Computed values

When Pt1 S1 Se1 (space group P3m1, #156) is calculated with SCAN+rVV10, the formation energy referenced to the P-3m1 phases of PtS2 and PtSe2 is 12.15 meV/atom.

We ran r²SCAN+rVV10 on ordered PtSe0.5S1.5 (space group P-3m1, #164) (remark: doubtful: it includes the strain energy of another functional's geometry) and found that its formation energy referenced to the P-3m1 phases of PtS2 and PtSe2 is 2.841 meV/atom.

When ordered PtSe1.5S0.5 (space group P-3m1, #164) is calculated with PET-OMat-S (machine-learned potential) (remark: doubtful: it includes the strain energy of another functional's geometry), the formation energy referenced to the P-3m1 phases of PtS2 and PtSe2 is 9.310 meV/atom.